NbCl4 [C2/m], holes | HSE06 + spin-orbit coupling (remark: The holes are so heavy that they may hop rather than move in bands, which the calculation assumes) | S (300 K, doping 1e+18 cm⁻³) 785 μV/K | S (300 K, doping 1e+19 cm⁻³) 587 μV/K | S (300 K, doping 1e+20 cm⁻³) 388 μV/K | S (300 K, doping 1e+21 cm⁻³) 180 μV/K
rhombohedral indium sulfide (InS) [R3̄m] | r2SCAN+rVV10 | specific heat at constant volume at 298 K 0.313 kJ/(kg K)
cubic cadmium zinc selenide (CdZn₃Se₄) [P4̄3m] | hybrid DFT (HSE06) | electronic part of the relative permittivity (εel) 6.07 | refractive index (RI) 2.46 | double refraction 0.000 | below-gap reflectance 0.179 | electronic polarizability αe 29.0 Å³ per formula unit
monoclinic BiNi₂BP₂O₁₀ [P2₁/m] | r2SCAN+U | dω/dP of the highest-frequency phonon 3.9 cm-1/GPa | −d ln ω_max/d ln V 0.40 | smallest Gruneisen parameter of phonon modes at 50 cm-1 and above -0.1 | B 121 GPa